Simulation summary

Crystal; Symmetry; Functional; Result
PuZnPN; R-3m, rhombohedral; r2SCAN; "L* value 61; redness (a*) 0.00; CIELAB b* -1; C* value in CIELAB color space 1"
Rb6HgBr8; R-3; r²SCAN+rVV10; "nearest-neighbour bond length d(Hg–Br) 2.86 Å; nearest-neighbour bond length d(Rb–Br) 3.39 Å"
AcZnTaO5; C2/c; r²SCAN shifted to the HSE06 gap; "photon energy at which the direct absorption coefficient reaches 1 μm⁻¹ 5.46 eV; calculated excess of the optical onset over the energy gap 0.29 eV; photon energy at which the direct absorption coefficient reaches 10 μm⁻¹ 5.78 eV; α_direct at λ = 589 nm 0.00 per μm; limiting efficiency of a 0.5-micrometre-thick solar cell based on the direct absorption spectrum 0.0 %"
SrRu(PO4)2; C2/m, monoclinic; r2SCAN; "elastic tensor component C11 115 GPa; elastic tensor component C12 53.1 GPa; elastic tensor component C13 32.8 GPa; elastic tensor component C22 223 GPa; elastic tensor component C23 81.9 GPa; elastic tensor component C33 121 GPa"
La3Zn9Al2; Immm, orthorhombic; r2SCAN; "ωp 3.33 eV; r.m.s. Fermi speed 4.17 ×10⁵ m/s; product of resistivity and mean free path 20.9 ×10⁻¹⁶ Ω m²; lowest free-carrier plasma energy 2.47 eV; ωp,max 4.11 eV; resistivity scaling figure of merit ρλ for the best axis 14.3 ×10⁻¹⁶ Ω m²"
NdNiP; P63/mmc, hexagonal; r2SCAN; bulk resistivity times mean free path along the axis where the product is largest 31.1 ×10⁻¹⁶ Ω m²
CsMnNpS3; P21/m, monoclinic; r²SCAN+rVV10; "calculated direct band gap 0.98 eV; calculated fundamental gap including spin–orbit effects 0.53 eV"
MgH4S2Cl2; C2/m, monoclinic; r2SCAN; non-SOC r2SCAN band gap 4.25 eV
La2Pt4InSi3; P-4m2; r2SCAN; volume 19.3 Å³ per atom
Sr2Ca6Ir; Fm-3m; r2SCAN; "nearest-neighbour bond length d(Ca–Ir) 2.77 Å; nearest-neighbour bond length d(Sr–Ca) 4.04 Å"
CaGa2Te4; Cccm, orthorhombic; r²SCAN+rVV10; ΔE(VB1–VB2) 0.00 eV
CaRh6Se8; R-3; r2SCAN; "unscreened plasma energy of the conduction electrons 1.73 eV; smallest eigenvalue of the unscreened plasma frequency tensor 1.53 eV; energy of the lowest-lying plasmon 19.71 eV; absorptance averaged over the solar spectrum in the opaque limit 51 %; luminous transmittance T_lum for a 10 nm thin film 29 %; bandwidth of hyperbolic dispersion 0.00 eV"
TiZn5; Cmmm, orthorhombic; r2SCAN; "titanium electric field gradient (Vzz) -0.97 ×10²¹ V/m²; quadrupole asymmetry parameter for titanium 0.21; unsigned quadrupole coupling constant (QCC) of Ti 5.78 MHz; frequency of the uppermost Ti NQR line 1.23 MHz"
BaPt4Si12; Im-3, cubic; r2SCAN; volume 17.6 Å³ per atom
ZrNbB2; Amm2, orthorhombic; r2SCAN; "⟨q_Bader⟩(Zr) 1.49 e; ⟨q_Bader⟩(Nb) 0.84 e; ⟨q_Bader⟩(B) -1.16 e"
Sc6Ge2BiTe3; C2/m, monoclinic; r2SCAN; "nearest-neighbour bond length d(Sc–Ge) 2.70 Å; nearest-neighbour bond length d(Sc–Bi) 2.91 Å; nearest-neighbour bond length d(Sc–Te) 2.91 Å"